Calculated properties

Formula  Space group  System  Method  Remark  Result
h-BN  P63/mmc  C on B's site, at the measured lattice, charge 0, spin 1/2, about C3v symmetry, nucleus: N with 1 C at 1.41 Å and 2 B at 1.45 Å, 1.41 Å from the atom with the most spin, mean of 3 alike  r2SCAN on HSE06 geometries  in a test radical the isotropic part was over 25% off the all-electron value  isotropic hyperfine parameter A_iso of ¹⁴N -3.07 MHz; ¹⁴N dipolar HFCC A_dip (A∥ = A_iso + 2A_dip) 1.54 MHz
α-gallium mononitride  -  F substitutional on N, charge +1, spin 1/2, about Cs symmetry, nucleus: N with 4 Ga at 1.94 to 1.95 Å, 1.95 Å from the atom with the most spin  r2SCAN on HSE06 geometries  this charge is never the stable one; in a test radical the isotropic part was over 25% off the all-electron value  isotropic hyperfine parameter A_iso of ¹⁴N 33.8 MHz; ¹⁴N dipolar HFCC A_dip (A∥ = A_iso + 2A_dip) 3.35 MHz
wurtzite AlN  P63mc  vacancy of N, charge 0, spin 1/2, about Cs symmetry, nucleus: N with 4 Al at 1.88 to 1.89 Å, 1.88 Å from the atom with the most spin  DD-PBE0 on HSE06 geometries  -  isotropic hyperfine parameter A_iso of ¹⁴N 25.2 MHz; ¹⁴N dipolar HFCC A_dip (A∥ = A_iso + 2A_dip) 2.68 MHz; e²Qq/h (¹⁴N) -0.10 MHz; spin density integrated over the atom's Voronoi cell 0.059 electrons
beta-trisilicon tetranitride  -  complex formed by interstitial H and a Mg substitutional on Si, charge 0, spin 1/2, about Cs symmetry, nucleus: N with 2 Si at 1.73 to 1.74 Å and 1 Mg at 1.94 Å, with the most spin  HSE  -  isotropic hyperfine parameter A_iso of ¹⁴N 22.9 MHz; ¹⁴N dipolar HFCC A_dip (A∥ = A_iso + 2A_dip) 35.2 MHz; e²Qq/h (¹⁴N) 4.87 MHz; electric field gradient asymmetry parameter 0.73; spin density integrated over the atom's Voronoi cell 0.720 electrons; PAW-sphere s spin population of the atom 0.017 electrons
disilicon dinitride oxide  Cmc2₁  complex formed by a Si vacancy and an O vacancy, charge 0, spin 1, about C1 symmetry, nucleus: N with 2 Si at 1.70 to 1.71 Å, 3.0 Å from the atom with the most spin  HSE  the ground state is unsure  isotropic hyperfine parameter A_iso of ¹⁴N 21.9 MHz; ¹⁴N dipolar HFCC A_dip (A∥ = A_iso + 2A_dip) 17.1 MHz; e²Qq/h (¹⁴N) 4.55 MHz; electric field gradient asymmetry parameter 0.58; spin density integrated over the atom's Voronoi cell 0.753 electrons; PAW-sphere s spin population of the atom 0.025 electrons
monoclinic hafnium(IV) oxide  -  complex formed by a N substitutional on O and a F substitutional on O, charge +1, spin 1/2, on the O site with 3 Hf at a mean 2.08 Å and the O site with 3 Hf at a mean 2.08 Å, about C1 symmetry, nucleus: N with 3 Hf at 2.10 to 2.18 Å, part of the defect and with the most spin  DD-PBE0 on HSE06 geometries  this charge is never the stable one  isotropic hyperfine parameter A_iso of ¹⁴N 15.8 MHz; ¹⁴N dipolar HFCC A_dip (A∥ = A_iso + 2A_dip) 36.0 MHz; e²Qq/h (¹⁴N) 6.65 MHz; spin density integrated over the atom's Voronoi cell 0.842 electrons